Simulation summary

| crystal | space group | theory | remark | net magnetic moment μ [μ_B/atom] |
|---|---|---|---|---|
| C6 Hf6 Sn4 Ta3 | P6$_3$/mmc | r2SCAN | - | 0.00 |
| B2 Fe1 Ir5 Th2 | P4/mbm | r2SCAN | the magnetic order is undecided | 0.00 |
| Hf18 Si19 | P-4m2 | LDA | - | 0.00 |
| Pa1 Pt1 | Pm-3m | r2SCAN | - | 0.38 |
| As3 Br2 Cl1 Zn6 | I2$_1$2$_1$2$_1$ | r²SCAN+rVV10 | - | 0.00 |
| Nb4 Te4 V1 | I4/m | r2SCAN | - | 0.00 |
| Al8 Lu3 Tm1 | Pmmm | r2SCAN | 4f moments left out | 0.00 |
| BaPd | Fm-3m | r²SCAN+rVV10 | - | 0.00 |
| Al1 Co1 Ta2 W6 | P4/mmm | r2SCAN | the magnetic order is undecided | 0.22 |
| K$_{15}$BaO(CN$_2$)$_7$(OH) | Cm | r²SCAN+rVV10 | - | 0.00 |
| Ge1 O8 Zr3 | Fmm2 | r2SCAN | - | 0.00 |
| Co3 Nb1 Si3 Ta2 | Amm2 | r2SCAN | - | 0.00 |